According to rev-vdW-DF2, As₂S₂Se (space group R-3m, rhombohedral) (+0.75% biaxial strain in the (0001) plane) has an electron effective mass of 0.16 m0.

According to SCAN+rVV10, B1 AlN has an electron effective mass of 0.40 m0.

According to HSE06, magnesium sodium tin selenide (MgNa₂SnSe₄) (space group I-4, tetragonal) (remark: doubtful: it relaxed to a cell whose proportions differ from the given one's by over 8%) has an electron effective mass of 0.29 m0.

At the HSE06 level, Cs2CuAuCl2Br4 (space group I4/mmm) (-3% uniaxial strain along [100], other dimensions held) shows an electron effective mass of 0.43 m0.

According to rVV10, C₁₆H₁₆N₂O₄ (space group P-1, triclinic) (remark: doubtful) has an electron effective mass of 5.13 m0.

According to PBEsol, In2Ga3Al2P7 (space group R3m) (-0.75% uniaxial strain along [1-100]) has an electron effective mass of 0.37 m0.

At the LDA level, SSeZn₂ (space group Cm, monoclinic) (+1% uniaxial strain along [100], other dimensions held) shows an electron effective mass of 0.13 m0.

According to r2SCAN, Na2CdSiSe4 (space group I-42m) has an electron effective mass of 0.22 m0.

According to PBEsol, pyrite-type MgSe2 (space group Pa-3) has an electron effective mass of 0.61 m0.

At the GLLB-SC level, CSe2 (space group P42/mnm) (at 6 GPa) shows an electron effective mass of 0.53 m0.

At the mTASK level, Ag3P11 (space group Cm) (-4.5% biaxial strain in the (001) plane, other dimensions held) shows an electron effective mass of 0.44 m0.

At the r2SCAN level, AlIn₃P₂Sb₂ (space group Cm, monoclinic) shows an electron effective mass of 0.07 m0.

According to HLE16, PbZn2O3 (space group Immm) has an electron effective mass of 0.88 m0.

At the rVV10 level, C₂H₆Br₅SeTa (space group Cmc2₁, orthorhombic) (remark: doubtful) shows an electron effective mass of 3.84 m0.

According to TASK, cesium indium telluride (CsInTe₂) (space group Ama2, orthorhombic) has an electron effective mass of 1.18 m0.

At the TASK level, barium strontium chloride (BaSrCl₄) (space group P4/mmm, tetragonal) (+2.4% biaxial strain in the (110) plane, other dimensions held) shows an electron effective mass of 0.88 m0.

According to r2SCAN, AsAuO₆Sr₂ (space group C2/m, monoclinic) (+1.5% biaxial strain in the (010) plane, other dimensions held) has an electron effective mass of 3.64 m0.

According to r2SCAN, sodium cadmium bromide (Na₂CdBr₄) (space group Cmmm, orthorhombic) has an electron effective mass of 0.39 m0.

According to LDA, magnesium silver aluminum telluride (Mg₂AgAlTe₄) (space group I-42m, tetragonal) has an electron effective mass of 0.13 m0.

According to PBEsol, KCdFBrCl (space group P1) has an electron effective mass of 0.44 m0.

At the r2SCAN level, Mg₂O₄Si (space group P-3m1, trigonal) (-2.4% biaxial strain in the (0001) plane, other dimensions held) shows an electron effective mass of 0.43 m0.

At the r2SCAN+rVV10 level, lithium molybdenum telluride (Li₂MoTe₄) (space group I-42m, tetragonal) (remark: doubtful: the gap is so narrow that the bands may be inverted) shows an electron effective mass of 0.42 m0.

Experiment gives unstrained SrO (Fm-3m) an electron mass of 0.77 m_e (polaron, Hall mobility). At the PBEsol level, strontium oxide (SrO) (space group P6₃/mmc, hexagonal) (-2% biaxial strain in the (11-20) plane) (remark: doubtful) shows an electron effective mass of 0.69 m0.

According to r2SCAN+D4+SOC, Br₂H₄K₃Rb₃ (space group C2, monoclinic) has an electron effective mass of 0.65 m0.